Formula, Space group, Case, Method, Substitution energy E_sub [eV]
AlB2-type ZrB2, P6/mmm, "W substituting for Zr, 1 in 8", PBEsol, 2.6